Calculated properties

- As₉Se₂S₄ (P1̄): rev-vdW-DF2 (remark: doubtful: a label or description may not fit the structure that was computed) mixing enthalpy with respect to R3̄m As₃Se₂ and R3̄m As₃S₂ 1.918 meV per atom